Simulation summary

monoclinic Ga2O3, Be-on-Ga substitution complexed with an O monovacancy, 6 O around the Ga site (mean 2.00 Å) and 3 Ga around the O site (mean 1.87 Å), M = 1 μ_B for charge 0, 0 μ_B for charge -1, charge 0 in its metastable form by HSE06 (remark: one charge is never the lowest (negative U); the host also self-traps holes; such barriers missed their lab check, and real ones can be far lower) => Marcus barrier for valence-band hole capture by the -1 charge state 0.20 eV